Calculated properties

Compound & Case & Functional & Cutoff phonon mean free path for 10% accumulation of κ$_{lat}$ [nm] & Cutoff phonon mean free path for 50% accumulation of κ$_{lat}$ [nm] & Cutoff phonon mean free path for 90% accumulation of κ$_{lat}$ [nm] \\
\hline
germanium & RTA solution of the Boltzmann transport equation at 300 K & HSE06 (partly with r2SCAN force constants) + Boltzmann transport (3- and 4-phonon and isotope scattering) & 30 & 390 & 10000 \\
indium(III) phosphide & RTA solution of the Boltzmann transport equation at 300 K & HSE06 (partly with r2SCAN force constants) + Boltzmann transport (3- and 4-phonon and isotope scattering) & 73 & 710 & 5400 \\